Calculated properties

Na2LiPb (space group F-43m) was studied in r2SCAN+rVV10, where its mean density of states in a window of roughly ±0.2 eV centred on EF equals 0.506 states/eV per atom and its mean Fermi velocity ⟨vF⟩ equals 5.635 10⁵ m/s.